Simulation summary

[RPBE//rev-vdW-DF2] cleavage of fluorine from surface-bound SiF2N(CH3)2, with SiFN(CH3)2 and F both staying adsorbed, on Mo3Si(110) terminated by silicon (remark: not checked against measurements): reaction energy for separately adsorbed reactants and products = 0.41 eV
[RPBE//rev-vdW-DF2] decomposition of SiH3SiH* into SiH3* + SiH* on the Si-terminated (021) facet of TiSi2 in the C49 structure (cell axes a < c < b) (remark: not checked against measurements): reaction energy for separately adsorbed reactants and products = -0.71 eV
[r²SCAN+rVV10//rev-vdW-DF2] c-[C(CHCH)CH(O)CHCHCHCH]* + O* → c-[C(CHC)CH(O)CHCHCHCH]* + OH* on Ru(10-11) (remark: not checked against measurements): reaction energy for separately adsorbed reactants and products = 0.11 eV
[PBE0-D3(BJ) on r²SCAN+rVV10 geometries] hydrogenated amorphous silicon carbonitride (SiCN:H) with 39% H (modelled as Si36N22C28H54), reaction Si-C + HF → Si-F + H-C of one molecule with one Si-C bond, at one 1.85 Å bond picked as typical, with the attacked Si bonded to 1 H, 1 N and 2 C, and the leaving C to 1 H and 3 Si at angles of 106°, 110° and 116° to the bond (remark: the same calculation in r2SCAN+rVV10 missed its lab check on reaction energies; the glass is a bond-switching model): E(product) − E(empty glass) − E(free molecule) = 0.27 eV
[rev-vdW-DF2] the reaction Sc(CH3)I2* → ScI2* + CH3* on Al/Sc-terminated Al3Sc(111) (remark: this method puts whole depositions too far uphill): reaction energy for separately adsorbed reactants and products = 0.19 eV
[r²SCAN+rVV10] Cu (111), bare, reaction Hf(NEtMe)4 → Hf(NEtMe)3* + NEtMe* (Hf(NEtMe)4 = tetrakis(ethylmethylamido)hafnium) at a full inhibitor layer of butanethiol (bound by BuSH → C4H9S* + ½ H2; 6.1 per nm²), surface cell area 1.48 nm² (remark: not checked against measurements; a product has no bond to the surface, and might desorb; a surface atom is drawn up, over an unknown barrier; includes a rearrangement of the surface): ΔE_r for forming the adsorbed products from the non-interacting reactants = 1.93 eV
[RPBE//rev-vdW-DF2] reaction SiH3SiH2* → SiH3* + SiH2* on Mo/Si-terminated tetragonal MoSi2(110) (remark: not checked against measurements; an adsorbate has partly split): reaction energy for separately adsorbed reactants and products = 0.02 eV
[rev-vdW-DF2] CH2CO* + O* → CHCO* + OH* step on the (111) surface of Ir (remark: not checked against measurements): reaction energy for separately adsorbed reactants and products = 0.02 eV
[RPBE//rev-vdW-DF2] reaction Al(N(CH3)3)* → Al* + N(CH3)3* on Rh(111) precovered with 11.9 AlF per nm², supercell area of 1.01 nm² (remark: this method puts whole depositions too far uphill; the layer rearranges into a higher form than its reference, and a lower one may exist; the search may have missed a lower arrangement of the layer): reaction energy for separately adsorbed reactants and products = -0.33 eV
[r²SCAN+rVV10] amorphous WO3 surface bearing 4.1 OH groups per square nanometer, a model of the native oxide on W metal, reaction butanal → C4H7O* + H* (as an enolate), surface cell area 1.46 nm² (remark: not checked against measurements; one patch of a glass that a learned potential made): ΔE_r for forming the adsorbed products from the non-interacting reactants = -0.30 eV
[RPBE//rev-vdW-DF2] the reaction MoO2I* → MoOI* + O* on Mo(110) (remark: this method puts whole depositions too far uphill; a bond is so stretched that an adsorbate may be little more than its pieces): reaction energy for separately adsorbed reactants and products = -0.50 eV
[rev-vdW-DF2] the reaction CH3NC* + O* → CH2NC* + OH* on Co(0001) (remark: not checked against measurements): reaction energy for separately adsorbed reactants and products = 0.62 eV
[r²SCAN+rVV10] Si(111), with one Cl on each top Si atom, etch step F(g) → F (on its neighbour Si), with the surface's Si-Si parted (the first reaction of F• near the Si-Si back bond of (*Si)2SiCl2; once the site has reacted with 1 Cl2), 1.15 nm² cell (remark: not checked against measurements; an adsorbed atom starts beneath the surface; includes the strain of a crowded layer): reaction energy relative to the separated reactants = -3.61 eV
[r²SCAN+rVV10//rev-vdW-DF2] elementary step *SiF + *H → *HF + *Si on the Ni-terminated (100) surface of δ-phase Ni2Si (b < a < c setting) (remark: not checked against measurements; the surface itself rearranges): reaction energy for separately adsorbed reactants and products = 1.34 eV
[rev-vdW-DF2] bond scission of adsorbed CHNH2 that gives CHNH* and H* on tungsten (110) (remark: not checked against measurements): reaction energy for separately adsorbed reactants and products = -1.15 eV
[r²SCAN+rVV10] non-crystalline SiO2 with 4.1 surface OH groups per square nanometer, reaction O-H* + Ru(tmm)(CO)3 → O-Ru(CO)3(tmm·H)* (Ru(tmm)(CO)3 = tricarbonyl(trimethylenemethane)ruthenium) at a full inhibitor layer of (3-aminopropyl)triethoxysilane (bound by APTES + H* → SiC7H18NO2* + C2H6O; 1.4 per nm²), less one molecule per cell,, surface cell area 1.45 nm² (remark: not checked against measurements; one patch of a glass that a learned potential made; the slab has a lower form): ΔE_r for forming the adsorbed products from the non-interacting reactants = -0.87 eV
[rev-vdW-DF2] the reaction AlH(CH3)2* + TaCl5* → AlH(CH3)2Cl* + TaCl4* on Al-terminated Al3Ta(110) (remark: this method puts whole depositions too far uphill; the program warned about an electronic state): reaction energy for separately adsorbed reactants and products = -0.79 eV
[optB88-vdW//rev-vdW-DF2] formation of cyclo[C(CH2CH3)(SiH)CHCHCHCH]* and H* from cyclo[C(CH2CH3)(SiH2)CHCHCHCH]* on the Si termination of IrSi(011) (lattice constants b < a < c) (remark: not checked against measurements): reaction energy for separately adsorbed reactants and products = -0.01 eV
[r²SCAN+rVV10] bare CoSi2(111), ending in a Si-Co-Si trilayer, etch step ClF3(g) → Cl (on 1 Co and 1 Si) + 3 F (each on 1 Si) (ClF3 breaking its Cl-F bond), 1.10 nm² cell (remark: not checked against measurements; other bonds change too): reaction energy relative to the separated reactants = -12.68 eV
[r²SCAN+rVV10] otherwise clean Si(001)-(2×1) with a Ge top layer, reaction SiH2* → Si* + H2(g) (elimination from an adsorbed fragment; the group's H leaves with one of its own H atoms) bridging the two atoms of one dimer (Ge and Ge), 2.36 nm² supercell (remark: not checked against measurements): reaction energy with products at infinite separation = 1.53 eV, energy change of reaction up to the adsorbed products = 1.46 eV, desorption energy E_des (gaseous product) = 0.07 eV
[RPBE//r²SCAN+rVV10] clean NiAl(110), reaction RuCp2 → C10H9Ru* + H* (by C-H scission; RuCp2 = bis(cyclopentadienyl)ruthenium), surface cell area 0.92 nm² (remark: not checked against measurements): reaction energy from the separated reactants to the adsorbed products, with the surface annealed = 0.94 eV
[RPBE//rev-vdW-DF2] reaction AlH(Cp)* → AlH* + (Cp)* on Al-terminated RuAl(100) (remark: this method puts whole depositions too far uphill): reaction energy for separately adsorbed reactants and products = -0.09 eV
[RPBE//r²SCAN+rVV10] Re(0001) whose terrace holds 1.0 F atoms per nm², etch step *ReF2 + *F → ReF3(g) (the Re is an adatom, and takes F from the terrace), 1.05 nm² supercell (remark: not checked against measurements): ΔE to the adsorbed final state, prior to desorption = -0.05 eV
[rev-vdW-DF2] NH2* + O* → NH* + OH* step on the (111) surface of Pt (remark: not checked against measurements): reaction energy for separately adsorbed reactants and products = -0.07 eV